LAK on r²SCAN geometries run on amorphous 1:3:2 indium-gallium-zinc oxide, O atom (bonded to 1 In, 1 Ga and 2 Zn at 1.94 to 2.18 Å), quenched structure 2, no defects (remark: such values missed their lab check; a learned potential made the glass) finished: oxygen-17 quadrupolar coupling C_Q = -1.28 MHz
r2SCAN run on amorphous In-Ga-Zn oxide (In:Ga:Zn = 4:1:1), O atom (bonded to 2 In and 1 Ga; 2.70 Å from the defect) at interstitial H (charge -1; as H on metal; nearest metals In at 1.8 Å, In at 2.0 Å, In at 2.4 Å, In at 3.2 Å and In at 3.6 Å) (remark: such values missed their lab check; a learned potential made the glass; the structure isn't a minimum in HSE06; usually not the lowest form at this charge; includes a lasting rearrangement of the glass) finished: oxygen-17 quadrupolar coupling C_Q = 5.79 MHz, electric-field-gradient (EFG) asymmetry η = 0.27
r2SCAN run on low-density a-InGaZnO4 (ρ = 5.24 g/cm³), O atom (bonded to 2 In, 1 Ga and 1 Zn; 2.93 Å from the defect) at interstitial H (charge -1; as H on metal; nearest metals Ga at 1.6 Å, Zn at 1.8 Å, Ga at 3.0 Å, Zn at 3.2 Å and Ga at 3.3 Å) (remark: such values missed their lab check; a learned potential made the glass; usually not the lowest form at this charge) finished: oxygen-17 quadrupolar coupling C_Q = -3.10 MHz, electric-field-gradient (EFG) asymmetry η = 0.71
LAK on r²SCAN geometries run on a-In-Ga-O (cation ratio In:Ga = 3:1), O atom (bonded to 4 In; 3.02 Å from the defect) at an O vacancy holding two H (charge +2; as one H on metal and a hydroxyl; the missing O was bonded to 2 In and 2 Ga; nearest metals Ga at 2.0 Å, In at 2.2 Å, Ga at 2.2 Å, In at 2.7 Å and Ga at 3.4 Å) (remark: such values missed their lab check; a learned potential made the glass; the sign means little, as η is near 1) finished: oxygen-17 quadrupolar coupling C_Q = 1.65 MHz